Simulation summary

PdAuAgCu [P4mm], Zn substituting for Au, 1 in 8 by rMS-RPBEl => density of states within about 0.4 eV of the Fermi level 0.347 states/eV per atom
InAl₄N₂P₃ [R3m, rhombohedral] by HSE06 => calculated band gap 0.59 eV
(1 0 0) TiGeO₄ surface [I4̄m2, tetragonal], 5.6 Å thick by r2SCAN => ionization energy 7.01 eV
Mg4Zn11FeSe8Te8 [P3m1] by PBEsol+DMFT => largest lasting moment of a d shell in the paramagnet 3.834 μB, largest instantaneous moment of a d shell 3.863 μB
PtAgCu2 [I4/mmm] by EAM (force field) (remark: doubtful: it relaxed to a cell whose proportions differ from the given one's by over 8%) => volume 13.5 Å³/atom
Rh3Ga [Pmmn], (100) surface, 6.6 Å film by SOGGA (remark: doubtful: it includes the strain energy of another functional's geometry) => surface energy 2.02 J/m2
Ba₃Sr₃As₄P₂ [P6̄2m, hexagonal] by SOGGA => calculated widest gap near the Fermi level 0.200 eV, calculated gap between filled and empty levels 0.200 eV
In3Se2S [P3m1], P substituting for Se (site 1 of 4), 1 in 12 by r2SCAN+D4 => net spin moment of the cell 1 μB, largest spin moment on one atom 0.322 μB
ScSCl [Pmmn, orthorhombic], sheet, 1-layer slab by r2SCAN+D3(BJ) => cleavage energy 0.25 J/m2
(101̄0) La₂Cu₃Al surface [P6₃/mmc, hexagonal], 4.8 Å thick by r2SCAN => density of states within about 0.2 eV of the Fermi level 0.924 states/eV per atom
V₃Mo₅ [Im3̄m, cubic], neutral missing Mo atom (next to 2 Mo and 6 V), supercell size: 32 atoms, chemical potential limit: Mo-rich by r2SCAN => defect formation energy 3.88 eV
(101̄0) Sc₄Ru₃Ga surface [R3̄m, rhombohedral], 5.2 Å thick by HSEsol => calculated band gap 0.00 eV
distrontium stannate [Cmce, orthorhombic] by rigid-ion Morse (force field) (remark: doubtful) => volume 15.0 Å³/atom
Sr2ZnSbP [Ima2] by AM05 (remark: doubtful: it includes the strain energy of another functional's geometry) => energy of mixing from Sr2ZnSb2 and Sr2ZnP2 in the Ibam structure 38.36 meV/atom
In₈P₂SnAs₅ [P2, monoclinic], mid pair by HSE06 => calculated gap between filled and empty levels 0.000 eV
Li2IrCl6 [R-3], sheet, 1 layer by r2SCAN+rVV10 => cleavage energy 0.22 J/m2
yttrium disilicide [P6/mmm, hexagonal], Ir replacing Si, 3.12% Ir-doped by HSE06 => density of states within about 0.4 eV of the Fermi level 0.403 states/eV per atom
Co3Ni2 [R-3m], (11-20) surface, 4.9 Å film by PBEsol => density of states within about 0.2 eV of the Fermi level 1.271 states/eV per atom, spin polarisation near the Fermi level -69.96 %, largest spin moment on one atom 1.901 μB
CaLa₂HfO₆ [P2₁/c, monoclinic] by HISS+SOC => calculated band gap 7.29 eV
(1 0 0) BaZn₂Al₅ surface [Immm, orthorhombic], 8.5 Å thick by HSE06 (remark: doubtful: it includes the strain energy of another functional's geometry) => surface energy 0.67 J/m2
BiSF [P3m1, trigonal], sheet, 3 monolayers by r2SCAN+D3(BJ) => mean distance to the nearest neighbour 2.554 Å
NbRuCo4 [F-43m], Al substituting for Co, 1 in 16 by N12 => density of states within about 0.4 eV of the Fermi level 1.421 states/eV per atom, spin polarisation near the Fermi level -38.43 %, net spin moment of the cell 19.86 μB, largest spin moment on one atom 1.297 μB
(1 1 0) tetragonal germanium monophosphide surface, 7.5 Å thick by PET-MAD-S 1.6 (machine-learned potential) => surface energy 0.60 J/m2
Sc₅Co₂Te [Fmmm, orthorhombic] by SCAN => density of states within about 0.4 eV of the Fermi level 0.887 states/eV per atom